With r²SCAN, we obtain for NbTb3O7 in Cmcm, no. 63 (remark: 4f moments left out) a magnetization M of 0.0 μB per atom. Calculations on W23HfN48 in C222, no. 21 with r²SCAN (remark: the magnetic order is undecided) yield a magnetization M of 0.0 μB per atom. Calculations on Li6TlPb in R-3m with r²SCAN+rVV10 yield a magnetization M of 0.0 μB per atom. Calculations on Ni2Ca5Sb in I4/mcm, no. 140 with r²SCAN yield a magnetization M of 0.0 μB per atom.